one-shot HSE06 on r2SCAN+rVV10 orbitals and geometries run on substrate-free HfO2 film 8 cation layers thick, cut parallel to the (011) plane of the monoclinic P21/c crystal, 3 NH3 adsorbed on each surface per 37 Å² cell (remark: not checked against measurements; sensitive to the arrangement of H; the k-mesh can miss a band edge) finished: ionization potential (IP) at the face with the higher vacuum level = 4.99 eV, IP (surface with the lower vacuum level) = 4.88 eV, depth of the conduction band minimum below the higher of the two surface vacuum levels = 0.85 eV, electron affinity relative to the lower of the film's two vacuum levels = 0.74 eV, calculated Eg (counting any surface states) = 4.14 eV
HSE06 on r2SCAN+rVV10 geometries run on a free-standing (001) film of 6 cation layers cut from monoclinic (P21/c) ZrO2, with 1 × (O replaced by NH) on each face per 27 Å² cell (remark: not checked against measurements; sensitive to the arrangement of H; the k-mesh can miss a band edge) finished: ionisation energy I (mean of top and bottom faces) = 6.08 eV, average electron affinity (EA) of the top and bottom surfaces = 2.09 eV, calculated Eg (counting any surface states) = 3.98 eV